Calculations on MoOCl3 [P4_2nm, tetragonal] with DFT-PBE yield a net magnetic moment of 0.00 μB per atom.

With DFT-PBE, we obtain for Ca2RuH6 [Fm-3m] a net magnetic moment of 0.00 μB per atom.